hexagonal TcOs in P6̄m2, No. 187 by r2SCAN meta-GGA => absorptive part ε2 of the interband dielectric function averaged from 800 to 2500 nm 35